| Formula | Method | Unrelaxed work of separation [J/m²] | Spacing [Å] | Work function of the contact [eV] | Change of vacuum level on adding the sheet [eV] |
|---|---|---|---|---|---|
| 1L MoSe2 in contact with Pb(100) | r²SCAN+rVV10 | 0.375 | 3.33 | 3.98 | 0.357 |